Computed values

At the r²SCAN level, CaY<sub>3</sub>In<sub>4</sub> intermetallic (R-3m, No. 166) (remark: metallic, and in good metals electrons carry most of the heat) shows a K/G of 2.18, a longitudinal elastic wave velocity (v<sub>l</sub>) of 3.89 km s⁻¹, a shear wave velocity of 2.07 km s⁻¹, an average acoustic velocity of 2.32 km s⁻¹, a Θ<sub>D</sub> of 230 K and a κ<sub>min</sub> of 0.50 W/m-K.
According to r²SCAN, sodium palladium neptunium oxide (Na<sub>2</sub>PdNpO<sub>6</sub>) (R-3, No. 148) has an electron density-of-states effective mass of 11 m_e, a conduction band effective density of states N<sub>c</sub> at 300 K of 8.5e+20 cm^-3, a separation between the lowest conduction band and the next one of the same spin of 0.08 eV, a density of states effective mass of holes of 43 m_e, an effective density of states at the valence band edge at 300 K of 7e+21 cm^-3 and a VB1–VB2 splitting in the spin channel of the VBM of 0.13 eV.
According to r²SCAN, nickel iridium silicide (Ni<sub>2</sub>IrSi) (Fmmm, No. 69) has an interband ε<sub>2</sub> averaged over 800–2500 nm of 44.
According to r²SCAN, LaRhAg intermetallic (Pmma, No. 51) has a Fermi-level density of states of 0.56 per eV per atom.